First-principles data

| Crystal | Case | Functional | Remark | Gallium 2p core-level binding energy minus its mean value in the film without defects [eV] |
|---|---|---|---|---|
| non-crystalline Ga-Zn oxide of metal composition Ga:Zn = 1:2 | Ga atom (neighbours O at 1.86, 1.99, 1.99 and 2.17 Å; H at 1.63 Å; nearest metal Zn at 2.91 Å; 1.63 Å from the defect) at interstitial H (charge -1; as H on metal; nearest metals Ga at 1.6 Å, Zn at 1.8 Å, Zn at 2.8 Å, Ga at 2.9 Å and Ga at 2.9 Å) | r2SCAN ΔSCF | not checked against measurements; a learned potential made the glass; usually not the lowest form at this charge; without the cell's charged background, about 0.2 eV higher per unit of positive charge | -0.01 |